With DD-r2SCAN, we obtain for C on O's site in monoclinic HfO2 (P21/c) (on the O site with 3 Hf neighbours at a mean 2.08 Å, net spin 1 μB at charge +1 and 0 μB at charge 0, in a metastable form at charge 0) (remark: it has rearranged away from the named sites; one charge is never the lowest (negative U); the host also self-traps holes; such values missed their lab check) a vertical emission energy for radiative capture of a hole by the defect in charge state 0 of 2.44 eV and a vertical absorption energy for exciting a valence band electron to the defect at charge +1 of 5.35 eV.
Calculations on initially bare amorphous InGaZnO4, after adsorbing 12.0 HBr per nm² (1.16 nm² cell) with r2SCAN+rVV10 (remark: a rebuilt layer, which a real surface needn't reach; one patch of a glass that a learned potential made) yield an average Bader atomic charge before the modification, for lifted surface Zn bonded to 4 of the added Br of 1.28 e and a mean net Bader charge after modification, lifted surface Zn atoms bonded to 4 added Br atoms of 1.02 e.
Calculations on a C atom (in C3H10HfNO2; bonded to 3 H and N) of the adsorbed product of the step O-Hf(NEtMe)2(OH)* + H2O → O-Hf(NEtMe)(OH)2* + HNEtMe (earlier: Hf(NEtMe)4 binds at O-H and loses NEtMe as HNEtMe, then H2O replaces the grafted group's NEtMe with OH, releasing HNEtMe) on OH-terminated α-cristobalite SiO<sub>2</sub>(101) bearing 4.9 single Si–OH groups per square nanometer (adsorbed at a surface density of 0.61 × 10¹⁴ per cm²) with r2SCAN on r2SCAN+rVV10 geometries (remark: the product may have lower forms) yield an initial-state Bader charge of C (no core hole) of 0.33 e, a Bader atomic charge q(C) in the core-hole final state, hole charge counted of -0.74 e and a ΔN<sub>Bader</sub> of the adsorbate (core-hole state minus ground state, overestimates charge transfer) of 0.09.
With HSE06//r2SCAN+rVV10, we obtain for Si(100)-p(2×2) + 5.1 F/nm², adsorbed on the bare buckled-dimer surface (1.18 nm^2 surface supercell) (remark: r2SCAN+rVV10 missed its lab check on level shifts) a surface-modification-induced change in vacuum level relative to the electrostatic potential at the slab center of 1.00 eV.
Calculations on the elementary step HCOOH* → CHOH* + O* on CO-covered Ru(0001) with 9.8 preadsorbed CO per nm² (cell cross-section 1.02 nm^2) with RPBE//rev-vdW-DF2 yield a forward activation barrier from the adsorbed reactant of 1.88 eV, a reverse activation barrier from the separately adsorbed products of 1.36 eV and a transition-state energy relative to that on the clean surface, both referenced to the gas phase of 1.08 eV.